Cu2O(100) with 5.6 bridging OH per nm² (a model of copper's native oxide) versus amorphous SiO2 with 4.1 OH per nm², initial uptake of MoCl5 after the inhibitor butylphosphonic acid (100 Pa; a full layer wherever it stays), precursor at 10 Pa by transition-state theory on r²SCAN+rVV10 (no better than guessing on published processes) (remark: this method missed its lab check on sticking probabilities; first steps on ideal surfaces, not a film's selectivity; one patch of a glass that a learned potential made; the slab has a lower form; this approach missed its lab check on selectivity; uptake on SiO2 is rough; uptake on oxidised Cu may be too low) → log₁₀ of the uptake selectivity ratio, oxidized Cu over SiO2, at 250 °C -36.2, log₁₀ of the uptake selectivity ratio, oxidized Cu over SiO2, at 400 °C -27.9, log₁₀ of the uptake selectivity ratio, oxidized Cu over SiO2, at 550 °C -22.7